Simulation summary

When the reaction CH3* + H* → CH2* + H2(g) (elimination from an adsorbed fragment; the group's H leaves with the other site's H, and its C atom bonds to that site) at an atom of a step's edge and the lower terrace's nearest (Si-CH3 and C-H) on 4H-SiC(000-1) with single-bilayer steps and hydrogen passivation everywhere but the reaction site (2.62 nm² cell) is calculated with transition-state theory on HSE06-D3(BJ)//r2SCAN+rVV10 (remark: not checked against measurements), the log10[k(1100 °C)/s⁻¹] is -1.3, the log10[k(1350 °C)/s⁻¹] is 1.3 and the log10[k(1600 °C)/s⁻¹] is 3.1.
We ran LAK on MoPt2 in Immm (remark: not checked against measurements; the lattice has imaginary phonons at 295 K in one or more functionals) and found that its spin-summed Fermi surface area is 36.2 Å⁻², its average Fermi velocity is 6.45 ×10⁵ m/s and its electronic density of states at the Fermi energy, N(EF) is 0.591 states/(eV atom).
We ran PBEsol ΔSCF on r2SCAN+rVV10 geometries on a Ru atom (bonded to 4 O, and to Ni of the surface) of intact adsorbed RuO4 on clean NiSi(010) surface (indexed in Pnma with b as the shortest axis) (coverage 0.89 per nm²) (remark: its lab check passed, but had no case like this; the thin slab distorts; the surface is metastable, as it has a lower form; partly dissociated, with a bond stretched by over 18%; its calibration, in a metal, may not carry over; at best metastable, as a reacted form is lower; about the mean of a spin-split line; less sure for a transition metal in a compound) and found that its Ru 3d5/2 core-electron binding energy (CEBE) from EF on a scale anchored to one measured line is 280.69 eV.
When gaseous HfCl4(PH3) (name: tetrachloro(phosphine)hafnium) is calculated with ωB97M-V//ωB97X-D3(BJ), the r_rms (added-electron orbital, anion at its optimized geometry) is 2.0 angstrom.
When [Mn(C2O4)(H2O)4]⁰(aq) (octahedral, sextet, ligand bound by 2 carboxyl O; ligand, in any protonation state: oxalate) is calculated with ωB97M-V/SMD//B3LYP-D4 with no outer waters, the orbital energy of the HOMO is -8.836 eV, the LUMO energy level (E_LUMO, potentially a diffuse state) is 0.504 eV, the continuum solvation free energy ΔG_solv is -342.3 kJ/mol and the dipole magnitude is 27.67 D.
We ran ωB97M-V//r2SCAN+rVV10 on MgCp2 adsorbed on fluorinated monoclinic HfO2(001), with 7.6 bridging F per nm² (coverage 0.95 per nm², intact) (remark: not checked against measurements; partly dissociated, with a bond stretched by over 18%; one of several forms of this termination; the surface is metastable, as it has a lower form) and found that its E_slab+ads − E_slab − E_ads,free is -1.72 eV.
We ran HSE06 ΔSCF on r2SCAN+rVV10 geometries on a surface Si atom (bonded to 3 Si, and to C of the adsorbate; 0.4 Å below the adsorbate-free surface's top heavy atom) beside intact adsorbed Co(CO)3(NO) on bare Si(100) slab with p(2×2) dimer buckling (coverage 0.85 per nm²) (remark: its lab check passed, but had no case like this) and found that its binding energy Eb of the silicon 2p3/2 level with respect to the vacuum level of the surface without adsorbates (calibrated to one measured line) is 104.65 eV and its Si 2p3/2 binding energy shift relative to the substrate peak is 0.36 eV.
We ran HSE06 (relaxed in HSE06) on interstitial molecular N2 in amorphous In-Ga-Zn-O with In:Ga:Zn of 3:1:2 (at a site beside a void where it rests at charge 0 as an N2 molecule, with N bonded to Zn at 2.18 Å, and N bonded to Zn at 2.28 Å, Fermi level at the conduction band minimum, against N2 gas) (remark: a learned potential made the glass; not checked against measurements; without dispersion; one site in one model) and found that its defect formation energy, q = 0 is 1.51 eV.
We ran r2SCAN meta-GGA on borosilicate glass (4 B : 15 Si) with a single In interstitial (charge +2, Fermi level at mid-gap, mean over cells' lowest sites) (remark: not checked against measurements; the glass is a bond-switching model) and found that its solution energy with bulk indium as the reference state is 3.97 eV and its E_sol vs. isolated In atom is 1.57 eV.
When a single Rh adatom on Rh(111) with Co in a quarter of its top layer is calculated with RPBE (remark: the same calculation in r2SCAN+rVV10 missed its lab check on metal adatoms; the added element's arrangement is assumed), the energy of adsorption from the free atom (negative for stable adsorption) is -3.960 eV.
When the CoSi2(110)/wz-AlN(0001)/CoSi2(110) stack in short circuit (8 cation planes thick, fluorite-type CoSi2 strained to fit the film, abrupt single-domain model, planes counted from the interface that the polarization points away from) is calculated with r2SCAN+rVV10 (remark: not checked against measurements), the LDOS at EF (cation plane 1) is 0.0037 per eV per cation, the LDOS at EF (cation plane 2) is 0.00039 per eV per cation, the LDOS at EF (cation plane 3) is 4.1e-05 per eV per cation, the LDOS at EF (cation plane 4) is 9.2e-06 per eV per cation, the LDOS at EF (cation plane 5) is 5e-05 per eV per cation and the LDOS at EF (cation plane 6) is 0.00038 per eV per cation.
When the reaction cyclo[C(CH2CH3)CH2CH2CHCH]* → EtCpH* + H* on Al/Ir-terminated IrAl(110) (EtCpH: 1-ethylcyclopentadiene) is calculated with harmonic transition-state theory on r2SCAN+rVV10//rev-vdW-DF2 (remark: the same calculation in rev-vdW-DF2 missed its lab check on barriers; the barrier may be too low, as DFT didn't follow the whole path), the log10(kf/s⁻¹) at 200 °C is 9.1, the log10(kf/s⁻¹) at 300 °C is 9.8, the log10(kf/s⁻¹) at 400 °C is 10.3 and the base-10 logarithm of the per-site reverse rate constant in s⁻¹ at 300 °C and unit coverages is 1.2.
When dissociative electron capture by gaseous SnCl4 to give SnCl3⁻ and atomic chlorine is calculated with CCSD(T)//ωB97X-D3(BJ) (remark: not checked against measurements), the 0 K thermochemical threshold energy is -0.54 eV.
We ran RPBE//r2SCAN+rVV10 on the reaction Hf-O-H* + ZrCl4 → Hf-O-ZrCl3* + HCl (next cycle's ligand exchange; following O-H* + HfCl4 → O-HfCl3* + HCl and then O-HfCl3* + H2O → O-HfCl2(OH)* + HCl and then O-HfCl2(OH)* + H2O → O-HfCl(OH)2* + HCl and then O-HfCl(OH)2* + H2O → O-Hf(OH)3* + HCl; the grafted Hf is bonded to one O and one OH of the surface) on α-cristobalite SiO2(101) with 4.9 single silanols per nm² (1.63 nm² cell) (remark: r2SCAN+rVV10 missed its lab check on barriers; a lower path may exist) and found that its ETS relative to separated reactants is 0.50 eV and its reverse barrier from the adsorbed products is 0.06 eV.
We ran PBE0-D3(BJ)//ωB97X-D3(BJ) on gas-phase C2H3F fragmentation yielding CHF and CH2 (parent molecule: fluoroethylene) (remark: not checked against measurements) and found that its BDE(0 K) is 7.04 eV.
When the gas-phase dissociative ionization e⁻ + AlMe3(C2H4) → AlMe3⁺ + C2H4 + 2 e⁻ is calculated with B2GP-PLYP-D3(BJ)//ωB97X-D3(BJ) (remark: not checked against measurements), the 0 K thermochemical threshold energy is 9.12 eV.
When ferroelectric orthorhombic (Pca2_1) Hf0.5Zr0.5O2(111) sandwiched between short-circuited Al(111) electrodes (6 cation planes thick, ordered alloy, fcc Al strained to fit the film, abrupt single-domain model, polarization counted from cubic fluorite) is calculated with LDA on r2SCAN+rVV10 geometries (remark: not checked against measurements), the electric field in the film perpendicular to the interfaces (positive in the polarisation direction) is 0.7 MV/cm.
When a C atom (in CH3Ga; bonded to 3 H and Ga) of reacted GaMe3 (split into CH3Ga (on Mo) and 2 × CH3 (on Mo)) on uncovered (110) face of molybdenum (coverage 0.89 per nm²) is calculated with PBEsol ΔSCF on r2SCAN+rVV10 geometries (remark: its lab check passed, but had no case like this; other products may be lower), the C 1s core-electron binding energy (CEBE) from EF on a scale anchored to one measured line is 283.72 eV.
When atomic F adsorbed on Si0.5Ge0.5(100), with OH on each dimer's Si and H on its Ge, on alternate sides of the row (coverage 0.82 per nm²) is calculated with r2SCAN+rVV10 (remark: one random arrangement of the alloy; a bond of the surface opens), the minimum F-Si distance between adsorbate F and surface Si is 1.61 angstrom.
We ran ωB97M-V/C-PCM//B3LYP-D4 with no outer waters on the aqueous half-reaction [CrO2(OH)2] + 2 H2O + 3 H⁺ + 3 e⁻ ⇌ [Cr(OH)3(H2O)3] (remark: the same calculation in ωB97M-V/SMD missed its lab check) and found that its standard reduction potential vs. SHE is 1.26 V.
When polar orthorhombic (Pca21) Hf0.5Zr0.5O2 with Ce on 12.5% of the cation sites ((001) film at +2% biaxial strain, one quasi-random Hf14Zr14Ce4O64 cell) is calculated with r2SCAN+rVV10, the mean qB(Ce) is 2.42 e, the mean qB(Hf) is 2.73 e, the mean qB(Zr) is 2.69 e and the mean qB(O) is -1.34 e.
We ran rev-vdW-DF2 on the surface reaction Al(C2H5)Br2_ads → AlBr2_ads + C2H5_ads at the Al/Sc-terminated (111) surface of Al3Sc (remark: this method puts whole depositions too far uphill) and found that its ΔrE for separately adsorbed species is 0.36 eV.
When gaseous Hf(NH2)(NMe2)2 (name: amidobis(dimethylamido)hafnium) is calculated with ωB97M-V//ωB97X-D3(BJ), the energy change of the cation on relaxation from the neutral geometry is -0.20 eV.
When an O atom (bonded to 2 In and 1 Zn; 3.16 Å from the defect) at interstitial H (charge -1; as H on metal; nearest metals Zn at 1.7 Å, In at 1.9 Å, Ga at 2.9 Å, In at 3.1 Å and Ga at 3.5 Å) in amorphous InGaZnO4 cooled from the melt at 270 K/ps is calculated with r2SCAN meta-GGA (remark: not checked against measurements; a learned potential made the glass; usually not the lowest form at this charge; includes a lasting rearrangement of the glass; without the cell's charged background, about 0.2 eV higher per unit of positive charge; with the core hole its sign may differ), the O 1s binding energy shift without final-state effects, relative to the O average in the defect-free film is -0.74 eV and the O 1s binding energy shift without final-state effects, relative to the same atom in the absence of the defect is 0.04 eV.